Simulation summary

ωB97M-V//ωB97X-D3(BJ) gives LaCl⁻(g) → La⁻(g) + Cl(g) (remark: not checked against measurements; an atom's spin-orbit lowering may be too small) a dissociation energy D_0 of 5.79 eV.
ωB97M-V//ωB97X-D3(BJ) predicts that the gas-phase dissociation Zn(acac)2⁻ → Zn(acac)⁻ + acac (acac: acetylacetonato) (remark: not checked against measurements) has a dissociation energy D_0 of 2.92 eV.
ωB97M-V//ωB97X-D3(BJ) gives the gas-phase dissociation MgH(NHMe)⁺ → MgH + NHMe⁺ (rearranged) (remark: not checked against measurements) a dissociation energy D_0 of 1.46 eV.
ωB97M-V//ωB97X-D3(BJ) predicts that the gas-phase reaction Ag(N$_{2}$)⁻ → Ag⁻ + N$_{2}$ (remark: not checked against measurements) has a dissociation energy D_0 of 0.03 eV.
ωB97M-V//ωB97X-D3(BJ) gives the gas-phase dissociation Mo(NtBu)2(OH)2⁺ → Mo(NtBu)(OH)2 + NtBu⁺ (rearranged) (remark: not checked against measurements; a ground state's spin is unsure) a dissociation energy D_0 of 2.74 eV.
ωB97M-V//ωB97X-D3(BJ) gives gas-phase fragmentation of the RuF2(NH2)⁻ anion to RuF2⁻ and neutral NH2 (remark: not checked against measurements) a dissociation energy D_0 of 2.13 eV.
ωB97M-V//ωB97X-D3(BJ) predicts that the TiF$_{3}$(C$_{2}$H$_{4}$)⁻ + F dissociation channel of gas-phase TiF$_{4}$(C$_{2}$H$_{4}$)⁻ (a loose complex of fragments) (remark: not checked against measurements) has a dissociation energy D_0 of 5.05 eV.
ωB97M-V//ωB97X-D3(BJ) predicts that the dissociation of gaseous TeH(NCO)⁻ into TeH and NCO⁻ (remark: not checked against measurements) has a dissociation energy D_0 of 0.50 eV.
ωB97M-V//ωB97X-D3(BJ) predicts that the gas-phase dissociation SnMeF2⁺ → SnF2 + CH3⁺ (remark: not checked against measurements) has a dissociation energy D_0 of 2.15 eV.
ωB97M-V//ωB97X-D3(BJ) gives CFClI⁺ formation from gaseous CHFClI⁺ by neutral loss of H (remark: not checked against measurements) a dissociation energy D_0 of 2.06 eV.
ωB97M-V//ωB97X-D3(BJ) predicts that the gas-phase dissociation SeMeBr⁺ → SeMe⁺ + Br (remark: not checked against measurements) has a dissociation energy D_0 of 2.30 eV.
ωB97M-V//ωB97X-D3(BJ) predicts that the gas-phase dissociation GeMe3Cl⁻ (in loosely held pieces) → GeMe2Cl⁻ + CH3 (remark: not checked against measurements; the ion is at best metastable; a dipole-bound anion wouldn't show in this basis) has a dissociation energy D_0 of 0.94 eV.
ωB97M-V//ωB97X-D3(BJ) gives the gas-phase dissociation IrF3(NH2)⁺ → IrF3⁺ + NH2 (remark: not checked against measurements; includes a large, rough spin-orbit shift; a ground state's spin is unsure; spin-contaminated) a dissociation energy D_0 of 3.54 eV.
ωB97M-V//ωB97X-D3(BJ) gives the gas-phase release of a singly charged chlorine cation from TeO$_{2}$Cl$_{2}$⁺ to form TeO$_{2}$Cl (remark: not checked against measurements) a dissociation energy D_0 of 4.13 eV.
ωB97M-V//ωB97X-D3(BJ) predicts that the gas-phase dissociation SiCl2(NMe2)2⁻ → SiCl2(NMe2)⁻ + NMe2 (remark: not checked against measurements; the ion is at best metastable; a dipole-bound anion wouldn't show in this basis) has a dissociation energy D_0 of 1.59 eV.
ωB97M-V//ωB97X-D3(BJ) predicts that loss of CO from gas-phase Fe(CO)$_{4}$(PH$_{3}$)⁺ to form Fe(CO)$_{3}$(PH$_{3}$)⁺ (remark: not checked against measurements; far from the other functionals; the double hybrid and the other functionals disagree; a ground state's spin is unsure) has a dissociation energy D_0 of 1.01 eV.